DFT results

* monoclinic HfO2 [P21/c], Lu on Hf's site, charge +1, spin 1, about C1 symmetry, nucleus: O with 3 Hf at 2.04 to 2.17 Å, 2.72 Å from the atom with the most spin: HSE (remark: a lower, rearranged state exists) ¹⁷O isotropic hyperfine coupling constant -6.10 MHz, anisotropic ¹⁷O hyperfine coupling constant b (A∥ = a + 2b) -6.13 MHz, nuclear quadrupole coupling constant of ¹⁷O -1.38 MHz, asymmetry of the EFG tensor 0.56, net spin within the atom's Voronoi cell 0.073 electrons, PAW-sphere s spin population of the atom 0.002 electrons
* α-alumina, (F_O–Zr_Al) defect complex, charge -1, spin 1/2, about C1 symmetry, nucleus: O with 3 Al at 1.81 to 1.98 Å and 1 Zr at 2.15 Å, 2.15 Å from the atom with the most spin: DD-PBE0 on HSE06 geometries ¹⁷O isotropic hyperfine coupling constant -5.62 MHz, anisotropic ¹⁷O hyperfine coupling constant b (A∥ = a + 2b) -5.82 MHz, nuclear quadrupole coupling constant of ¹⁷O 2.89 MHz, net spin within the atom's Voronoi cell 0.048 electrons